compound, case, method, remark, binding energy (positive if bound) relative to 2 separate atoms of interstitial F 5.4 Å into the amorphous InGa3Zn2O8 (Fermi level at the VBM of amorphous InGa3Zn2O8) [eV], binding energy (positive if bound) relative to 2 separate atoms of interstitial F 5.4 Å into the amorphous InGa3Zn2O8 (Fermi level at mid-gap of amorphous InGa3Zn2O8) [eV], binding energy (positive if bound) relative to 2 separate atoms of interstitial F 5.4 Å into the amorphous InGa3Zn2O8 (Fermi level at the CBM of amorphous InGa3Zn2O8) [eV]
defect complex V_O + 2 F near the heterointerface of an amorphous HfO2 film on amorphous InGa3Zn2O8, "in the amorphous InGa3Zn2O8, 2.5 Å away from interface 1", r2SCAN, one site in one model; includes a wider rearrangement of the stack; a lower structure may be missing; not checked against measurements, -0.89, 1.98, 1.98